Computed values

polar orthorhombic HfO2 (space group Pca2_1) with 6.25% of the cations replaced by Ba and 6.25% by Mo, zero stress, single Hf28Ba2Mo2O64 SQS, homogeneous polarization switching via Pbcm, O ions crossing the cation planes
functional: DFT (PBEsol)
remark: not checked against measurements
energy barrier for polarization reversal: 127.4 meV per formula unit
ΔE between final and initial polarization states, E_final − E_initial, with dopants kept on their original sites: 4.4 meV per formula unit
ferroelectric polarization P_s along c, half of the total reversal 2P_s: 70.1 μC/cm²